Computed values

Within r2SCAN with HSE06 band edges, an Au_{i} center in zircon-type ZrSiO4 (with the pure elements as reservoirs) (remark: a lower state may be missing; not checked against measurements) is found to have a defect formation energy at mid-gap of 6.45 eV and a lowest-formation-energy charge state at midgap of 1 e.
the reaction NiCp(NO)* → Ni(Cp)* + NO* on Si-terminated NiSi2(111) precovered with 7.8 H per nm² (1.15 nm² cell) was studied in optB88-vdW//rev-vdW-DF2 (remark: the same calculation in rev-vdW-DF2 missed its lab check on clean surfaces' barriers; the layer rearranges into a higher form than its reference, and a lower one may exist), where its activation barrier relative to the adsorbed reactant equals 0.60 eV and its saddle-point energy with respect to the gaseous reactant equals 0.00 eV.
An ordered monolayer of the phosphonic acid C6H6F9O3P (R-PO(OH)2 → RPO3H* + H*, R = 1H,1H,2H,2H-perfluorohexyl, H* on a surface anion) on unmodified AlN (10-10) surface was studied in rev-vdW-DF2 (remark: this kind of calculation missed its lab check; at one density or more, protons moved, so the layer isn't quite the equation's product), where its most stable coverage by energy per molecule (among 2.16, 2.59 and 3.24) equals 2.16 molecules/nm².
the gas-phase dissociation SePh2 → SePh + Ph was studied in PBE0-D3(BJ)//ωB97X-D3(BJ) (remark: not checked against measurements), where its bond dissociation energy (BDE) at 0 K equals 3.00 eV.
Within optB88-vdW//rev-vdW-DF2, CH3CH(CH3)OH(ads) → CH3C(CH3)OH(ads) + H(ads) on Me-amd-precovered (2.5 nm⁻²) Rh(111) (1.57 nm² cell, Me-amd: N,N'-dimethylacetamidinate) (remark: the same calculation in rev-vdW-DF2 missed its lab check on clean surfaces' barriers) is found to have an activation barrier relative to the adsorbed reactant of 1.19 eV.
The band of the O-H stretch of OH bonded to Ga (the higher in wavenumber of 2 such; one mode per cell) at the reacting site after the step O-H* + SiMe3(NMe2) → O-SiMe3* + HNMe2 on GaAs(110) with 1 ML OH atop surface Ga and 1 ML H atop surface As (one per site) (1.4 nm² cell) was studied in r2SCAN+rVV10 (remark: not checked against measurements; the product may have lower forms), where its absolute IR intensity A per cell (E-field perpendicular to the surface) equals 9.6 km/mol.
Within r2SCAN+rVV10, ZrN(100), initially unterminated, after 7.2 N/nm² were exchanged for 2 O each (0.84 nm² cell) (remark: a rebuilt layer, which a real surface needn't reach) is found to have an average Bader atomic charge before the modification, for lifted surface Zr bonded to 3 of the added O of 2.00 e and an average Bader charge after modification on lifted surface Zr bonded to 3 added O of 2.33 e.
Within HSE, interstitial O near the interface of Al2O3 on cation-terminated In0.5Ga0.5As(001) (6.0 Å into the In0.5Ga0.5As from interface 2, the lower cation-terminated (001) face of In0.5Ga0.5As against Al2O3, bonded to 1 As + 1 Ga + 1 In at charge +2, bonded to 2 Ga + 2 In at charge -2) (remark: one site in one model; its depth differs with its charge; this method missed its lab check; includes rebonding) is found to have a total mass-weighted displacement, +2/0 of 26.3 amu^½ Å.